TaGe2 [P4/nmm] was studied in LDA, where its calculated band-gap energy equals 0.00 eV. As measured, TaGe2 (phase not stated) has a band gap of 0 eV (metallic, no gap).

Within optB88-vdW, Zr2B [R3m] is found to have a calculated band-gap energy of 0.00 eV.

MgVO3 [Cmcm] was studied in AM05, where its calculated band-gap energy equals 0.70 eV.

Within DD-r2SCANH, CdBe7S5Se3 [P3m1] (+0.5% biaxial strain in the (0001) plane) is found to have a calculated band-gap energy of 3.47 eV.